formula  symmetry  functional  remark  E_mix (ref. Nb₂MoPt and Nb₂WPt, both Fm-3m) [meV/atom]
Nb₆MoW₂Pt₃  Immm  SG4  doubtful: the cell and its end members may not have kept one structure  -1.045